Calculated properties

At the PET-MAD-S 1.6 (machine-learned potential) level, FGaHfP₂ [P6̄m2] shows a c11 of 77.27 GPa, a c12 of 83.76 GPa, a c13 of 68.82 GPa, a c33 of 255.2 GPa and a c44 of 29.20 GPa.
According to SevenNet-0+D3(BJ) (machine-learned potential), SnZnO2 [P4mm] (remark: doubtful: it relaxed to a cell whose proportions differ from the given one's by over 8%) has a c11 of 82.09 GPa, a c12 of 61.21 GPa, a c13 of 8.39 GPa, a c33 of 34.28 GPa and a c44 of -3.62 GPa.
According to PET-OMat-S (machine-learned potential), PtTiN2 [R-3m] has a c11 of 283.8 GPa, a c12 of 243.4 GPa, a c13 of 164.5 GPa, a c33 of 260.8 GPa and a c44 of -293.6 GPa.
At the GGA-PBEsol level, CaPt2Cd [Fm-3m] (remark: doubtful: the cell is unstable against strain in DFT) shows a c11 of 73.75 GPa, a c12 of 134.3 GPa and a c44 of 62.82 GPa.
At the PET-OMAD-S (machine-learned potential) level, tetragonal BaC₂ [I4/mmm] (remark: doubtful: the cell is unstable against strain in DFT) shows a c11 of 74.26 GPa, a c12 of 30.76 GPa, a c13 of 12.08 GPa, a c33 of 143.4 GPa and a c44 of -10.33 GPa.
At the PET-OMat-S (machine-learned potential) level, CsHf₂P₂ [I4/mmm] shows a c11 of 53.36 GPa, a c12 of 57.19 GPa, a c13 of 6.10 GPa, a c33 of 43.37 GPa and a c44 of 2.51 GPa.
According to MACE-MPA-0 (machine-learned potential), AgGaMnPt [F4̄3m] has a c11 of 135.0 GPa, a c12 of 138.1 GPa and a c44 of 64.15 GPa.
At the PET-OMAD-S (machine-learned potential) level, LiSe₃Ta [R3̄c] shows a c11 of 116.7 GPa, a c12 of 53.88 GPa, a c13 of 44.64 GPa, a c33 of 85.45 GPa and a c44 of -35.70 GPa.
At the PET-OMat-S (machine-learned potential) level, GaHfZr₂ [Fm3̄m] shows a c11 of 85.44 GPa, a c12 of 99.15 GPa and a c44 of 52.30 GPa.
At the EAM (force field) level, MgPd₃ [Pm3̄m] (fixed MgPb₃ cell) shows a c11 of -30.32 GPa, a c12 of -18.89 GPa and a c44 of 1.26 GPa.
According to SevenNet-l3i5 (machine-learned potential), LaLuO₃ [P3m1] (remark: doubtful: the cell is unstable against strain in DFT) has a c11 of 191.5 GPa, a c12 of 141.0 GPa, a c13 of 75.83 GPa, a c33 of 139.8 GPa and a c44 of 56.04 GPa.
At the PET-OMat-S+D3(BJ) (machine-learned potential) level, Bi2OTe2 [P4/nmm] (on the lattice of Bi2OSe2) shows a c11 of 136.6 GPa, a c12 of 118.1 GPa, a c13 of 103.1 GPa, a c33 of 78.12 GPa and a c44 of 3.70 GPa.